DFT results

| crystal | method | remark | result |
|---|---|---|---|
| YPt₃(110) (Pm3̄m)/Co₂FeGa(110) (Fm3̄m) | r²SCAN+rVV10 | - | ideal work of separation 4.46 J/m^2; minimum interfacial distance 2.50 angstrom; work function of the film minus that of the substrate 0.317 eV |
| Sr₂Nb₅O₉(001) (P4/mmm)/HfSiO₄(110) (I4₁/amd) | r²SCAN+rVV10 with HSE06 band edges | this method failed a lab check: a barrier's change between two metals on one substrate | Schottky barrier height for electrons 1.43 eV; Schottky barrier height for holes 5.86 eV |
| ScS(100) (Fm3̄m)/BiVO₄(010) (C2/c) | r²SCAN+rVV10 | this method failed a lab check: work of separation | ideal work of separation 1.74 J/m^2 |
| NbSe₃(101̄) (P2₁/m)/HfO₂(100) (P4₂/nmc) | r²SCAN+rVV10 | this method failed a lab check: work of separation | ideal work of separation 0.483 J/m^2 |